[HSE06] Mn2FeGaO6 in P1: computed least direct gap = 1.81 eV
[r2SCAN] LaTi4S8 in R-3m: magnetisation = 0.009 T, spin polarisation at Fermi level = 16 %